NiAs-type aluminium phosphide (10-10), 18.6 Å thin film by r2SCAN+rVV10 (remark: doubtful: it includes the strain energy of another functional's geometry) -> surface energy γ 1.37 J m⁻²
InAgKCl<sub>6</sub> (100) (space group C2), 13.8 Å thin film by DFT-PBEsol -> surface energy γ 0.13 J m⁻²
Y2Pd2Au (space group P4/mbm), (100) surface, 3.7 Å film by PET-OMAD-S (machine-learned potential) -> surface energy γ 1.27 J m⁻²
InBi (space group P63mc), (11-20) surface, 9.5 Å film by SOGGA (remark: doubtful: it includes the strain energy of another functional's geometry) -> surface energy γ 0.28 J m⁻²
Mg<sub>2</sub>SeTe (110) (space group I-42d), 13.1 Å thin film by optB86b-vdW (remark: doubtful: it includes the strain energy of another functional's geometry) -> surface energy γ 0.53 J m⁻²
CrInO<sub>3</sub> (0001) (space group R-3), 9.4 Å thin film by DFT-r2SCAN -> surface energy γ 1.26 J m⁻²
Al<sub>6</sub>NiFe<sub>5</sub> (010) (space group Cmmm), 12.1 Å thin film by MS-PBEl (remark: doubtful: it includes the strain energy of another functional's geometry) -> surface energy γ 2.08 J m⁻²
GaMnGe (001) (space group I4/mmm), 5.7 Å thin film by DFT-r2SCAN (remark: doubtful) -> surface energy γ 0.99 J m⁻²
MgSc3In2 (space group P4/mmm), (110) surface, 5.0 Å film by DFT-HSE06 (remark: doubtful: it includes the strain energy of another functional's geometry) -> surface energy γ 1.09 J m⁻²
Nb8Au (space group I4/mmm), (110) surface, 6.8 Å film by MACE-MPA-0 (machine-learned potential) -> surface energy γ 2.32 J m⁻²
Cu<sub>2</sub>RhMg<sub>3</sub> (10-10) (space group P-3m1), 11.4 Å thin film by BEEF-vdW (remark: doubtful: it includes the strain energy of another functional's geometry) -> surface energy γ 1.22 J m⁻²
Al<sub>2</sub>GaCuRh<sub>2</sub>Hf<sub>3</sub> (010) (space group Amm2), 18.5 Å thin film by r2SCAN+SOC (remark: doubtful: it includes the strain energy of another functional's geometry) -> surface energy γ 2.32 J m⁻²
V<sub>3</sub>ZrC<sub>4</sub> (11-20) (space group R-3m), 7.5 Å thin film by HSE12s (remark: doubtful: it includes the strain energy of another functional's geometry) -> surface energy γ 2.92 J m⁻²
MoIr5 (space group C2/m), (010) surface, 3.8 Å film by HSE12+SOC (remark: doubtful: it includes the strain energy of another functional's geometry) -> surface energy γ 3.38 J m⁻²
Al<sub>5</sub>PdY<sub>3</sub> (10-10) (space group P-62m), 6.0 Å thin film by DFT-HSE06 (remark: doubtful: it includes the strain energy of another functional's geometry) -> surface energy γ 1.57 J m⁻²
ZnPtRhSc (110) (space group F-43m), 6.6 Å thin film by DFT-PBEsol -> surface energy γ 1.67 J m⁻²